Calculations on GaAlAs2 (space group Cm) with GGA-PBEsol yield an electronic DOS in a window of about ±0.4 eV centered on the Fermi energy of 0.384 states/eV per atom.
Calculations on Y substituting for Hf (12-fold site) in Hf5Te4 (space group I4/m) (20% Y) with GGA-PBEsol yield an electronic DOS in a window of about ±0.4 eV centered on the Fermi energy of 0.708 states/eV per atom.
Calculations on neutral Sb on the Nb site (11-fold site) in Nb5Ge2Sb (space group I4/mcm) (32-atom supercell) with r2SCAN+SOC yield an electronic DOS in a window of about ±0.4 eV centered on the Fermi energy of 0.521 states/eV per atom.
Calculations on neutral Pd on the Pt site (site 5 of 5) in Ru-Pt-Pd compound RuPt14Pd (space group P4/mmm) (32-atom supercell) with r2SCAN+SOC yield an electronic DOS in a window of about ±0.4 eV centered on the Fermi energy of 1.345 states/eV per atom.
With HSE, we obtain for YAu (space group P21/m) an electronic DOS in a window of about ±0.4 eV centered on the Fermi energy of 0.584 states/eV per atom.
With GGA-PBEsol, we obtain for the hafnium selenide Hf3Se (space group Cmcm) an electronic DOS in a window of about ±0.4 eV centered on the Fermi energy of 0.634 states/eV per atom.
Calculations on neutral Ni on the Cu site (site 2 of 3) in Ni-Cu-Al compound Ni4Cu3Al (space group Pmm2) (32-atom supercell) with r²SCAN yield an electronic DOS in a window of about ±0.4 eV centered on the Fermi energy of 0.817 states/eV per atom.
Calculations on Co19PdB8P4 (space group C2/m) with GGA-PBEsol yield an electronic DOS in a window of about ±0.4 eV centered on the Fermi energy of 0.931 states/eV per atom, a spin polarisation in the vicinity of the Fermi level of -19.91 % and a largest single-site spin moment (m_max) of 0.572 Bohr magnetons.
Calculations on a neutral Se vacancy (site 3 of 8) in Ta2Sn3S2Se8 (space group P3m1) (45-atom supercell) with rVV10 (remark: doubtful: the cells may differ in a second way, such as a distortion that only some of them made, so their differences needn't come from the stated change) yield an electronic DOS in a window of about ±0.4 eV centered on the Fermi energy of 0.297 states/eV per atom.
Calculations on the magnesium yttrium scandium carbide MgY2ScC (space group P4/mmm) with r2SCAN+D3(BJ) yield an electronic DOS in a window of about ±0.4 eV centered on the Fermi energy of 0.831 states/eV per atom.
Calculations on V11Ru (space group C2/m) with HSE yield an electronic DOS in a window of about ±0.4 eV centered on the Fermi energy of 0.988 states/eV per atom.
Calculations on Ni-site Pt (site 4 of 5) in molybdenum nickel germanide MoNi14Ge (space group P4/mmm) (sublattice concentration 1/28) with r²SCAN yield an electronic DOS in a window of about ±0.4 eV centered on the Fermi energy of 0.952 states/eV per atom, a total spin magnetic moment of the cell of 12.21 Bohr magnetons and a largest single-site spin moment (m_max) of 0.944 Bohr magnetons.
With r²SCAN, we obtain for Se-site S (next to 3 Ca and 3 La) in calcium lanthanum selenide Ca2LaSe3 (space group P-3m1) (sublattice concentration 1/12) an electronic DOS in a window of about ±0.4 eV centered on the Fermi energy of 0.287 states/eV per atom.
Calculations on Ba-site Y in BaTeSe2 (space group P4mm) (sublattice concentration 1/8) with rMS-RPBEl (remark: doubtful: the average over energy may be far from the value at the Fermi level itself, and can even change the other way) yield an electronic DOS in a window of about ±0.4 eV centered on the Fermi energy of 0.227 states/eV per atom.
With LDA, we obtain for Ti-site Mg (6-fold site) in Ti-Co compound Ti2Co (space group Fd-3m) (sublattice concentration 1/16) an electronic DOS in a window of about ±0.4 eV centered on the Fermi energy of 1.298 states/eV per atom.
With GGA-PBEsol, we obtain for vanadium-site Li in spinel Mg2VO4 (12.5% Li doping) an electronic DOS in a window of about ±0.4 eV centered on the Fermi energy of 0.314 states/eV per atom, a spin polarisation in the vicinity of the Fermi level of 80.34 %, a total spin magnetic moment of the cell of 4 Bohr magnetons and a largest single-site spin moment (m_max) of 0.651 Bohr magnetons.